DFT results

| Compound | Space group | Method | Refractive index in the long-wavelength limit | Electronic part of the relative permittivity (εel) | Refractive index n (λ = 589 nm) | Long-wavelength birefringence | Refractive-index anisotropy at 589 nm | Abbe number |
|---|---|---|---|---|---|---|---|---|
| Sr3Ga10TiO20 | C2/m, no. 12 | r2SCAN shifted to the HSE06 gap | 1.81 | 3.29 | 1.85 | 0.058 | 0.064 | 37 |